Calculated properties

| crystal | system | method | remark | result |
|---|---|---|---|---|
| SiMe3(NHSiMe3) adsorbed on Si(100)-(2×1), with one OH and one H on each dimer, and every OH on the same side of the row | coverage 0.85 per nm², intact | r²SCAN+rVV10 | - | E_def(surface) 0.09 eV; adsorbate preparation energy 0.06 eV; adsorbate-surface interaction energy relative to the deformed fragments -0.99 eV; non-local dispersion part of the adsorption energy -0.44 eV |
| HCN on α-cristobalite SiO2(101) with 4.9 single silanols per nm² | coverage 0.61 per nm², intact | r²SCAN+rVV10 | - | E_def(surface) 0.17 eV; adsorbate preparation energy 0.00 eV; adsorbate-surface interaction energy relative to the deformed fragments -0.76 eV; non-local dispersion part of the adsorption energy -0.10 eV; change in zero-point energy upon adsorption 0.04 eV; highest normal-mode wavenumber of the adsorbate in the harmonic approximation 3283 cm⁻¹ |
| MgCp2 adsorbed on bare bixbyite Y2O3(111) | coverage 0.52 per nm², intact | r²SCAN+rVV10 | partly dissociated, with a bond stretched by over 18% | E_def(surface) 0.52 eV; adsorbate preparation energy 1.68 eV; adsorbate-surface interaction energy relative to the deformed fragments -4.47 eV; non-local dispersion part of the adsorption energy -0.55 eV |
| SiMe3(OH) adsorbed on hydroxylated α-Al2O3(0001), with 15.3 bridging OH per nm² | coverage 0.73 per nm², intact | r²SCAN+rVV10 | - | E_def(surface) 0.08 eV; adsorbate preparation energy 0.07 eV; adsorbate-surface interaction energy relative to the deformed fragments -1.09 eV; non-local dispersion part of the adsorption energy -0.30 eV |
| SF6 adsorbed on the hydroxylated anatase TiO2 (001) surface (4.7 terminal OH nm⁻²) | coverage 0.78 per nm², intact | r²SCAN+rVV10 | the real surface's reconstruction is left out | E_def(surface) 0.00 eV; adsorbate preparation energy 0.00 eV; adsorbate-surface interaction energy relative to the deformed fragments -0.32 eV; non-local dispersion part of the adsorption energy -0.22 eV |
| SiH3(NiPr2) on clean RuAl(110) | coverage 1.00 per nm², intact | r²SCAN+rVV10 | at best metastable, as a reacted form is lower in r2SCAN+rVV10 | E_def(surface) 0.02 eV; adsorbate preparation energy 0.18 eV; adsorbate-surface interaction energy relative to the deformed fragments -1.23 eV; non-local dispersion part of the adsorption energy -0.64 eV |
| adsorbed MoF6 on a bare β-Mo2N (001) surface | coverage 0.69 per nm², intact | r²SCAN+rVV10 | partly dissociated, with a bond stretched by over 18%; the surface is metastable, as it has a lower form | E_def(surface) 0.68 eV; adsorbate preparation energy 5.25 eV; adsorbate-surface interaction energy relative to the deformed fragments -10.51 eV; non-local dispersion part of the adsorption energy -0.57 eV |
| acetone adsorbed on bare C54-TiSi2(001) | coverage 0.64 per nm², intact | r²SCAN+rVV10 | the thin slab distorts; the surface is metastable, as it has a lower form | E_def(surface) 0.25 eV; adsorbate preparation energy 2.98 eV; adsorbate-surface interaction energy relative to the deformed fragments -5.44 eV; non-local dispersion part of the adsorption energy -0.37 eV |